DFT results

Crystal	Space group	Theory	Remark	Formation energy [eV atom⁻¹]
monoclinic Cu<sub>2</sub>PbO<sub>2</sub>	C2/c	DFT-PBE	doubtful: it includes the strain energy of another functional's geometry	-0.65